Calculated properties

Formula; Symmetry; Case; Theory; Result; measured
hexagonal VAl; P-6m2; (0001) in-plane biaxial strain of +1.5%; PET-OMat-S (machine-learned potential); min. optical phonon freq. at Γ (imag. as negative) 200.2 cm^-1; -
Cd3Zn4S4Se3; R3m; -; SevenNet-l3i5+D3(BJ) (machine-learned potential); min. optical phonon freq. at Γ (imag. as negative) 16.89 cm^-1; -
trigonal Mg4Se3Te; P3m1; uniaxial [1-100] strain of -0.8%; DFT-PBEsol; "min. optical phonon freq. at Γ (imag. as negative) 32.39 cm^-1; relative permittivity εr (electronic contribution, averaged over directions) 5.014; direction-averaged n(0) 2.239"; -
1T-HfSe2; P-3m1; -; rev-vdW-DF2; min. optical phonon freq. at Γ (imag. as negative) 94.88 cm^-1; -
trigonal CdZnTe2; P3m1; (0001) in-plane biaxial strain of +1%; bond-order (force field); min. optical phonon freq. at Γ (imag. as negative) 62.50 cm^-1; -
hexagonal Li3P; P63/mmc; -; vdW-DF2; min. optical phonon freq. at Γ (imag. as negative) 124.2 cm^-1; -
rhombohedral InBGaAl2P5; R3m; -; GFN1-xTB (tight binding); min. optical phonon freq. at Γ (imag. as negative) 43.06 cm^-1; -
rhombohedral TiAl2NbCo8; R3m; -; MACE-MPA-0 (machine-learned potential); min. optical phonon freq. at Γ (imag. as negative) 12.65 cm^-1; -
hexagonal NbMoN2; P-6m2; at a pressure of 10 GPa; DFT-PBE; min. optical phonon freq. at Γ (imag. as negative) 189.6 cm^-1; -
SnSiO4; Cmmm; +1.5% biaxial strain in the (001) plane, other dimensions held; DFT-PBE; "min. optical phonon freq. at Γ (imag. as negative) 154.7 cm^-1; relative permittivity εr (electronic contribution, averaged over directions) 4.292"; -
rock-salt lithium hydride; -; uniaxial [110] strain of -1.5%; DFT-r2SCAN; min. optical phonon freq. at Γ (imag. as negative) 580.3 cm^-1; -
Ga3Al3As5Sb; P3m1; -; DFT-r2SCAN; min. optical phonon freq. at Γ (imag. as negative) 39.25 cm^-1; -
orthorhombic AlInNSb; Pmm2; -; DFT-PBE; min. optical phonon freq. at Γ (imag. as negative) 77.00 cm^-1; -
monoclinic HfSi5N8; Pm; -; PET-MAD-S 1.6 (machine-learned potential); min. optical phonon freq. at Γ (imag. as negative) 61.76 cm^-1; -
orthorhombic In3AlP2Sb2; Amm2; -; PET-MAD-S 1.6 (machine-learned potential); min. optical phonon freq. at Γ (imag. as negative) 40.52 cm^-1; -
orthorhombic Nb2Al2CN3; Cmmm; -; PET-MAD-S 1.6 (machine-learned potential); min. optical phonon freq. at Γ (imag. as negative) -50.04 cm^-1; -
cubic hafnium dioxide; Fm-3m; -; DFT-r2SCAN; min. optical phonon freq. at Γ (imag. as negative) 244.7 cm^-1; -
orthorhombic ZrGe2O6; C222; -; SevenNet-0 (machine-learned potential); min. optical phonon freq. at Γ (imag. as negative) -89.42 cm^-1; -
gallium monosulfide; -; nanosheet, uniaxial strain of +1% in the sheet plane, transverse to the shortest primitive vector; PET-MAD-S 1.6 (machine-learned potential); min. optical phonon freq. at Γ (imag. as negative) 69.14 cm^-1; -
monoclinic ZnGeSi2O7; C2; at the lattice parameters of ZnSnSi2O7; DFT-PBEsol; min. optical phonon freq. at Γ (imag. as negative) -47.33 cm^-1; -
AlP; -; sheet; DFT-r2SCAN; min. optical phonon freq. at Γ (imag. as negative) 92.81 cm^-1; -
niningerite (magnesium sulphide); -; (001)-plane biaxial strain: +3%, cell clamped out of plane; DFT-PBE; "min. optical phonon freq. at Γ (imag. as negative) 157.6 cm^-1; relative permittivity εr (electronic contribution, averaged over directions) 5.396; direction-averaged n(0) 2.323; birefringence Δn (ne − no) -0.017"; "unstrained MgS (Fm-3m): refractive index 2.271 (at 589 nm, 298 K); unstrained MgS (rock-salt, Fm-3m): electronic permittivity 5.11"
GeSi5; I-4m2; -0.5% biaxial strain in the (110) plane; Tersoff (force field); min. optical phonon freq. at Γ (imag. as negative) 166.5 cm^-1; -
tetragonal silicon(IV) sulfide; -; -; DFT-PBE; min. optical phonon freq. at Γ (imag. as negative) 117.2 cm^-1; -
MgSc2GeO6; P4/mmm; -; MACE-MPA-0 (machine-learned potential); min. optical phonon freq. at Γ (imag. as negative) -268.9 cm^-1; -
tetragonal bismuth oxyselenide; I4/mmm; -; DFT-PBE; min. optical phonon freq. at Γ (imag. as negative) 23.00 cm^-1; -
hexagonal V2SiN2S2; P-6m2; (0001) in-plane biaxial strain of -0.8%; DFT-PBE; min. optical phonon freq. at Γ (imag. as negative) 150.5 cm^-1; -
tetragonal SiWSe5; I4mm; -; PET-OMAD-S (machine-learned potential); min. optical phonon freq. at Γ (imag. as negative) -42.59 cm^-1; -
NaAgLu2O4; I-4m2; -; MACE-MPA-0 (machine-learned potential); min. optical phonon freq. at Γ (imag. as negative) 40.68 cm^-1; -
rhombohedral Al2PAs; R3m; -; r2SCAN+D3(BJ); min. optical phonon freq. at Γ (imag. as negative) 67.92 cm^-1; -
tetragonal ScInN2; P4/mmm; uniaxial [110] strain of -3%; DFT-PBEsol; min. optical phonon freq. at Γ (imag. as negative) 125.8 cm^-1; -
3R-MoSSe; -; (0001) in-plane biaxial strain of -2%; PBE+D3(BJ); min. optical phonon freq. at Γ (imag. as negative) 208.2 cm^-1; -